Calculated properties

crystal  system  functional  remark  initial-state chemical shift of the In 1s binding energy from its mean in the defect-free film [eV]  In 1s binding energy shift without final-state effects, relative to the same atom in the absence of the defect [eV]
amorphous In-Ga-Zn oxide (In:Ga:Zn = 3:2:1)  In atom (bonded to 6 O; 3.71 Å from the defect) at an O vacancy holding one H (charge -1; as H on metal; the missing O was bonded to 2 In and 2 Ga; nearest metals Ga at 1.6 Å, Ga at 1.7 Å, In at 2.5 Å, In at 2.9 Å and In at 3.5 Å)  r2SCAN  not checked against measurements; a learned potential made the glass; metals trap two of the electrons, and in HSE06 such forms are almost never as stable as charge +1; includes a lasting rearrangement of the glass; without the cell's charged background, about 0.2 eV higher per unit of positive charge; with the core hole its sign may differ  0.46  0.06
amorphous InGaO_x (In/Ga = 3/1)  In atom (bonded to 5 O; 2.85 Å from the defect) at an O vacancy with one H 2.6 Å away (charge -1; as H on metal; the missing O was bonded to 3 In; the metals nearest to the vacant site are In at 1.6 Å, In at 2.2 Å, In at 2.5 Å, In at 2.8 Å and Ga at 3.0 Å)  r2SCAN  not checked against measurements; a learned potential made the glass; it may ionize in a larger cell; metals trap two of the electrons, and in HSE06 such forms are almost never as stable as charge +1; without the cell's charged background, about 0.2 eV higher per unit of positive charge; with the core hole its sign may differ  0.17  0.25
amorphous InZnO_x (In/Zn = 2/1)  In atom (neighbours O at 2.11, 2.12, 2.21 and 2.22 Å; H at 1.79 Å; nearest metal In at 3.24 Å; 1.79 Å from the defect) at an O vacancy holding two H (charge +2; as one H on metal and a hydroxyl; the missing O was bonded to 4 In; nearest metals In at 1.9 Å, In at 2.4 Å, In at 2.5 Å, In at 2.9 Å and Zn at 3.5 Å)  r2SCAN  not checked against measurements; a learned potential made the glass; without the cell's charged background, about 0.2 eV higher per unit of positive charge; with the core hole its sign may differ  0.44  0.68